First-principles data

AsSb (P4/mmm) by PET-OMat-S (machine-learned potential) (remark: without LO-TO splitting) => highest-frequency Γ mode without LO–TO splitting 75 cm-1
trigonal InGaN<sub>2</sub> (#156) by GFN1-xTB (tight binding) => lowest optical phonon frequency at Γ (imaginary shown as negative) 78.76 cm-1
monoclinic Mo<sub>4</sub>S<sub>6</sub>SeTe (#6) by PBE+D3(BJ) => atomic volume 18.4 A^3/atom
tetragonal Ca<sub>2</sub>CdZnO<sub>4</sub> (#123) by PBE => unit-cell parameter a 4.725 angstrom, lattice constant c 4.704 angstrom, mass density 5.090 g/cm³, average nearest-neighbour interatomic distance 2.352 angstrom
hexagonal TaAl<sub>2</sub> (#180), at 4 GPa by EAM (force field) => atomic volume 16.9 A^3/atom
triclinic Ag<sub>6</sub>TiV<sub>2</sub>F<sub>18</sub> (#1) by PBE+U => unit-cell parameter a 5.384 angstrom, cell length b 9.640 angstrom, lattice constant c 9.794 angstrom
orthorhombic InGaAsSb (#25) by LDA (remark: doubtful: it includes the strain energy of another functional's geometry) => ΔH<sub>f</sub> -0.15 eV per atom
cubic Ca<sub>3</sub>MnO<sub>4</sub> (#221) by PBEsol => net spin moment 0.00 μB/atom
trigonal SnSSe (#156), +0.8% (0001) biaxial strain by PBE+D3(BJ) => orientationally averaged effective hole mass (harmonic average) 0.670 m0, strain energy E<sub>s</sub> 1.148 meV/atom, average in-plane stress (σ<sub>xx</sub> + σ<sub>yy</sub>)/2 (tensile > 0) 1.042 GPa
TiSnS2Se2, sheet by PBEsol (remark: doubtful) => ionisation energy 5.95 eV
Al3InP4 (P-43m) by mBJ => calculated band gap 2.47 eV
trigonal ZnMgGa<sub>2</sub>Ge<sub>2</sub> (#156) by PET-OMat-S (machine-learned potential) => atomic volume 19.7 A^3/atom